First-principles data

AuKTe2 (P4/mbm) | revTPSS (remark: doubtful) | hole effective mass (harmonic mean over directions): 1.244 m_0